Formula  Space group  Case  Functional  Remark  Result  lab value
CuYF₆  R3̄  -  r²SCAN  doubtful  directional harmonic mean hole mass ⟨1/m_h*⟩⁻¹ 3.013 m_e  -
chalcopyrite AlCuTe₂  -  -1.6% axial strain in the [100] direction  GGA-PBEsol  -  directional harmonic mean hole mass ⟨1/m_h*⟩⁻¹ 0.238 m_e; strain energy E_s 0.990 meV per atom; uniaxial stress (tension positive) -0.703 GPa  -
InAlY₂N₄  Cmmm  -  r²SCAN  -  directional harmonic mean hole mass ⟨1/m_h*⟩⁻¹ 0.507 m_e  -
AlB₄N₅  Imm2  -  BEEF-vdW  doubtful  directional harmonic mean hole mass ⟨1/m_h*⟩⁻¹ 0.810 m_e  -
AuKRbAs  P2₁/m  -  SOGGA  doubtful  directional harmonic mean hole mass ⟨1/m_h*⟩⁻¹ 1.444 m_e  -
MgSnSe₂  Pmc2₁  -  r²SCAN  doubtful  directional harmonic mean hole mass ⟨1/m_h*⟩⁻¹ 0.856 m_e  -
2H-Si  -  applied [112̄0]–[0001] shear of +1.5%  vdW-DF3-opt1  -  directional harmonic mean hole mass ⟨1/m_h*⟩⁻¹ 0.262 m_e; strain energy E_s 0.674 meV per atom; shear stress 0.714 GPa  unstrained Si (Fd-3m): hole mass = 0.5 m_e (density-of-states)
NiRbO₆I  P312  -  LDA+U  doubtful  directional harmonic mean hole mass ⟨1/m_h*⟩⁻¹ 5.296 m_e  -